Simulation summary

1. ordered Ta2.5Nb0.5Si (space group P-4m2, #115): hybrid DFT (HSE06) (remark: doubtful: the cell and its end members may not have kept one structure) mixing energy relative to Nb3Si and Ta3Si in the Pm-3n structure -5.379 meV per atom